wurtzite GaN [P63mc], Re on Ga's site, charge +1, spin 1/2, about Cs symmetry, nucleus: Ga with 4 N at 1.93 to 1.98 Å, 3.28 Å from the atom with the most spin, mean of 2 alike / r2SCAN on HSE06 geometries (remark: the isotropic part lacks core polarization; in a test radical the isotropic part was over 25% off the all-electron value) / ⁶⁹Ga isotropic hyperfine coupling 63.2 MHz / axial hyperfine coupling constant b of ⁶⁹Ga (with A∥ = a + 2b) 3.77 MHz